Computed values

DFT-HSE06 gives ZnCrP2O7 (space group P-1) an E_form of -2.2 eV atom⁻¹.

DFT-r2SCAN predicts that the (001) surface of KTi2As2O (space group P4/mmm) has a surface energy γ of 0.3 J/m².

DFT-r2SCAN gives Y12Re5C15 (space group P-62m) an E_form of -0.5 eV atom⁻¹.

DFT-r2SCAN predicts that V15GeP64 (space group C2) has an E_form of -0.4 eV atom⁻¹.

r2SCAN+U+rVV10 predicts that Si2Te (space group Cmcm) has a G of 22 GPa and a Young's modulus of 54 GPa.

DFT-r2SCAN predicts that AcPdSi (space group P63/mmc) has a mass per unit volume of 8.26 g/cc, an E_compound − E_competing phases of -26 meV per atom, a cohesive energy of 5.02 eV atom⁻¹ and a D(EF) of 0.67 per eV per atom.

HSEsol predicts that MgZn3Se4 (space group I-42m) has a calculated minimum direct band gap of 2.62 eV, a mass per unit volume of 4.80 g/cc and an E_compound − E_competing phases of 17 meV per atom.

a hydrogen-like model (on r2SCAN's band mass) predicts that a Na_i center in wurtzite zinc(II) sulfide (space group P63mc) (remark: a hydrogen-like estimate) has a defect donor level below the conduction band edge of 0.04 eV and a depth of the deepest CTL from the closest band edge of 0.04 eV.

DFT-r2SCAN predicts that the (100) surface of SrZr3N4 (space group I4/mmm) (remark: on (100), C next to Zr, H to N) has an adsorption energy ΔE_ads of CH4 dissociated into neighboring fragments, calculated with r2SCAN of 0.19 eV.

DFT-HSE06 predicts that BaZr(PO4)2 (space group P-3m1) has a calculated Eg of 5.7 eV.

DFT-r2SCAN gives the (011) surface of CuRhSnS4 (space group Imma) (remark: may be polar) a surface energy γ of 0.6 J/m².

DFT-HSE06 predicts that CuGe2P3 (space group Cc) has an E_form of -0.1 eV atom⁻¹.